DFT results

BaSrCo2O6 (P-6m2) by DFT-HSE06 -> theoretical lowest direct bandgap 2.67 eV
C<sub>6</sub>H<sub>6</sub>N<sub>4</sub>O<sub>3</sub>Pb (P2<sub>1</sub>/c) by r2SCAN+rVV10 -> formation enthalpy -0.32 eV atom⁻¹
Hf3Co6Si2 (Im-3m) by DFT-r2SCAN -> Hf magnetic moment -0.16 μ_B, Co magnetic moment 0.96 μ_B
SrPd<sub>2</sub>Au<sub>10</sub> (Fmmm) by DFT-r2SCAN -> product of resistivity and electron mean free path along the least favourable axis 20.5 ×10⁻¹⁶ Ω m²
SrLa3Ru (Pm-3m) by DFT-r2SCAN -> shear modulus μ 15.4 GPa, Young's modulus 40.6 GPa, Poisson ratio (ν) 0.32, ρ 5.38 g cm⁻³, bulk modulus of elasticity 36.7 GPa, universal anisotropic index 0.00
SrBiBS<sub>4</sub> (P2<sub>1</sub>/m) by DFT-r2SCAN -> hole effective mass along the b axis 0.55 m₀, m<sub>h</sub>* along [101] 1.6 m₀, hole effective mass along a direction 13° from [10−1] 3.4 m₀
Sr<sub>8</sub>In<sub>2</sub>Sn (Immm) by DFT-r2SCAN -> Sn 5p orbital occupancy per atom 4.3, occupied Sn 5p band center relative to the Fermi level -1.72 eV
Y<sub>2</sub>Ga<sub>4</sub>Al<sub>3</sub> (Cmce) by DFT-r2SCAN -> Y 4d partial density of states at the Fermi level per eV per Y atom 0.44, Ga 4s partial density of states at the Fermi level per eV per Ga atom 0.061, Ga 4p partial density of states at the Fermi level per eV per Ga atom 0.27, Al 3p partial density of states at the Fermi level per eV per Al atom 0.13
C<sub>6</sub>H<sub>6</sub>Br<sub>3</sub>N (P2<sub>1</sub>/m) by r2SCAN+rVV10 -> theoretical energy band gap 3.78 eV
Zr<sub>2</sub>S<sub>3</sub> (R-3) by DFT-r2SCAN (remark: metallic, and in good metals electrons carry most of the heat) -> B/G ratio 1.61, P-wave velocity V<sub>P</sub> 5.78 km s⁻¹, transverse speed of sound 3.37 km s⁻¹, mean sound velocity v<sub>m</sub> 3.73 km s⁻¹, characteristic Debye temperature Θ 402 K, minimum lattice contribution to the thermal conductivity 0.91 W/mK
In<sub>2</sub>SnO<sub>5</sub> (Pnma) by DFT-r2SCAN -> VB1–VB2 splitting 0.00 eV
CaPdPtGa5 (Imm2) by DFT-r2SCAN -> average Bader volume of Ca 14.5 Å3, average Bader volume of Pd 21.9 Å3, average Bader volume of Pt 24.8 Å3, average Bader volume of Ga 16.7 Å3
Ta<sub>4</sub>Nb<sub>2</sub>Mo (P-1) by DFT-r2SCAN -> DOS at E<sub>F</sub> 1.09 per eV per atom
CoFeN<sub>2</sub> (R3m) by DFT-r2SCAN -> stiffness coefficient c<sub>11</sub> 212 GPa, stiffness coefficient c<sub>12</sub> 97.1 GPa, stiffness coefficient c<sub>13</sub> 90.4 GPa, stiffness coefficient c<sub>33</sub> 234 GPa, stiffness coefficient c<sub>44</sub> 42.6 GPa, stiffness coefficient c<sub>14</sub> -18.7 GPa
SrMg<sub>3</sub>SnN<sub>4</sub> (I4<sub>1</sub>/a), 119Sn Mössbauer parameters by DFT-r2SCAN -> Sn isomer shift δ (vs. CaSnO<sub>3</sub> or SnO<sub>2</sub>) 0.93 mm/s, ΔE<sub>Q</sub>(Sn) -0.83 mm/s, Sn-site V<sub>zz</sub> 9.52 ×10²¹ V/m², (V<sub>xx</sub> − V<sub>yy</sub>)/V<sub>zz</sub> at the Sn site 0.57
Mo5Pt4 (I4/mmm) by DFT-r2SCAN -> V/N 15.3 Å³/atom
weberite-type Ag2NiCrF7 (Imma) by r2SCAN+U -> total magnetic moment per atom 0.09 μB/atom
CeIn<sub>3</sub>Cl<sub>6</sub> (P2<sub>1</sub>/c) by r2SCAN+U -> depth of the other spin channel's band edge below the valence band maximum 0.62 eV, opposite-spin conduction band edge above the CBM 0.56 eV
Zn<sub>7</sub>Ga<sub>3</sub> (C2/m) by DFT-r2SCAN -> interband ε<sub>2</sub> at 0.5 eV 85, interband ε<sub>2</sub> at 0.75 eV 43, interband ε<sub>2</sub> at 1 eV 30, interband ε<sub>2</sub> at 1.25 eV 27, interband ε<sub>2</sub> at 1.5 eV 28, interband ε<sub>2</sub> at 2 eV 39
Ba<sub>13</sub>Ca<sub>2</sub> (P-1) by DFT-r2SCAN -> shortest Ba–Ca bond length 4.19 angstrom, closest Ba–Ba contact distance 4.30 angstrom
BaMg<sub>4</sub>Cu (Pmma) by DFT-r2SCAN -> ε′(633 nm) -12, imaginary part of the dielectric function at 633 nm 16
VSbO<sub>2</sub>Cl (P2<sub>1</sub>/m) by r2SCAN+U -> formation enthalpy -1.60 eV atom⁻¹
C<sub>9</sub>H<sub>10</sub>ClF<sub>2</sub>NPd (P-1) by r2SCAN+rVV10 -> avg. Bader charge (N) -1.01 e, avg. Bader charge (H) 0.06 e, avg. Bader charge (Pd) 0.55 e, avg. Bader charge (C) 0.20 e, avg. Bader charge (Cl) -0.54 e, avg. Bader charge (F) -0.69 e
ThCr2Si2-type YIr<sub>2</sub>Si<sub>2</sub> by DFT-r2SCAN (remark: metallic, and in good metals electrons carry most of the heat) -> electronic thermal conductivity κ<sub>e</sub> at 300 K estimated using the Wiedemann-Franz law 41 W/mK, B/G ratio 1.63, P-wave velocity V<sub>P</sub> 5.64 km s⁻¹, transverse speed of sound 3.28 km s⁻¹, mean sound velocity v<sub>m</sub> 3.64 km s⁻¹, characteristic Debye temperature Θ 426 K, minimum lattice contribution to the thermal conductivity 1.1 W/mK